First-principles data

r2SCAN+D3(BJ) predicts that Ti2SnS2Se4 [#5] has a formation enthalpy of -1.03 eV atom⁻¹.